First-principles data

formula; space group; case; method; remark; result
Rb2HOBr; P21/m; (010) surface, 11.0 Å film; r2SCAN+rVV10; -; CBM depth below vacuum 1.07 eV
NiMnF₆; R3̄; (112̄0) surface plane, 9.9 Å thick film; PBEsol; -; CBM depth below vacuum 7.92 eV
Sn₂Zr₂S₇Se; Pm; 2D slab, 1 ML; LDA; doubtful: the gap is so narrow that the bands may be inverted; directional harmonic mean hole mass ⟨1/mh*⟩⁻¹ 0.327 m_0
keithconnite (Pd₂₀Te₇); -; Ga_Pd center (site 1 of 4), 1/20 substitution; HSE06; -; density of states within about 0.4 eV of the Fermi energy 0.316 states/eV per atom